Calculated properties

formula; case; theory; smallest eigenvalue of the on-site force-constant matrix of Si [eV/Å²]; on-site force constant of Si along the intermediate principal axis [eV/Å²]; on-site force constant of Si along the stiffest direction [eV/Å²]
bixbyite diindium trioxide; Si substitutional on O, charge state +4, Si relaxed off-center, resembling an interstitial–vacancy pair; r²SCAN; 38.6; 45.4; 50.0